Simulation summary

* TiMoRe (P-3m1, trigonal): r2SCAN width of the hyperbolic range of photon energy 0.00 eV, chroma C* 2, lightness L* 80, redness a* 0.00, yellowness b* 2, least plasma energy over polarisations 5.71 eV
* PdHgPb (F-43m): r2SCAN width of the hyperbolic range of photon energy 0.00 eV, chroma C* 10, lightness L* 89, redness a* -1, yellowness b* 10, least plasma energy over polarisations 6.99 eV
* Sr2CoScPO3 (P4/nmm): r2SCAN width of the hyperbolic range of photon energy 0.55 eV, chroma C* 8, lightness L* 53, redness a* 2, yellowness b* 8, least plasma energy over polarisations 0.01 eV
* Th3Si2 (P4/mbm): r2SCAN width of the hyperbolic range of photon energy 0.00 eV, chroma C* 4, lightness L* 83, redness a* 0.00, yellowness b* 4, least plasma energy over polarisations 2.73 eV
* Mg6PdAl2 (P-62m, hexagonal): r2SCAN width of the hyperbolic range of photon energy 0.00 eV, chroma C* 1, lightness L* 92, redness a* 0.00, yellowness b* -1, least plasma energy over polarisations 4.70 eV
* YSnTe2Se2 (P4/nmm, tetragonal): r2SCAN+rVV10 width of the hyperbolic range of photon energy 1.17 eV, chroma C* 5, lightness L* 74, redness a* -5, yellowness b* -1, least plasma energy over polarisations 0.23 eV
* TiReTc (P-3m1, trigonal): r2SCAN width of the hyperbolic range of photon energy 0.00 eV, chroma C* 1, lightness L* 82, redness a* 0.00, yellowness b* 1, least plasma energy over polarisations 4.89 eV
* MgPdAl (Pnma, orthorhombic): r2SCAN width of the hyperbolic range of photon energy 0.00 eV, chroma C* 17, lightness L* 87, redness a* -5, yellowness b* 17, least plasma energy over polarisations 5.03 eV